{"formula": "bulk diffusion of Al in fcc Ir", "xc": "RPBE", "remark": "the same calculation in r2SCAN missed its lab check", "substitutional aluminum energy relative to the most stable aluminum state there [eV]": 0.00, "energy of the Al_Ir–v_Ir pair above the most favourable Al configuration there [eV]": 1.52}
{"formula": "Al diffusion along the Σ3 (111)[1-10] symmetric tilt grain boundary in fcc Rh", "xc": "RPBE", "remark": "the same calculation in r2SCAN missed its lab check", "substitutional aluminum energy relative to the most stable aluminum state there [eV]": 0.00, "energy of the Al_Rh–v_Rh pair above the most favourable Al configuration there [eV]": 1.44}
{"formula": "Al diffusion along the Σ3 (110) twist grain boundary in bcc Mo", "xc": "DFT-PBEsol", "remark": "the same calculation in r2SCAN missed its lab check", "substitutional aluminum energy relative to the most stable aluminum state there [eV]": 0.00, "energy of the Al_Mo–v_Mo pair above the most favourable Al configuration there [eV]": 2.40}